Simulation summary

Sc(MeCp) adsorbed on Al/Sc-terminated Al3Sc(111) / rev-vdW-DF2 / shortest bond from adsorbate Sc to surface Al: 2.82 Å / longest Sc-C bond length within the adsorbate: 2.48 Å / longest C-C bond length within the adsorbate: 1.49 Å